DFT results

Q: What does r²SCAN give for decohesion at a (001) layer of niobium atoms substituting for molybdenum in MoSi2 (I4/mmm) (C11b-type structure, Nb coverage 2.44 nm⁻² (1 per 4 in-plane primitive cells), neutral supercell, cut across a 1.33 Å interplanar gap, both faces Si-terminated) (remark: not checked against measurements)?
A: The change in the relaxed work of separation per Nb atom (its segregation energy from the crystal to the new surface, negative if it embrittles) is -0.42 eV, the relative change in the relaxed work of separation (from the pure crystal's) is -3.4 % and the relaxed work of separation (both faces together) is 4.76 J/m².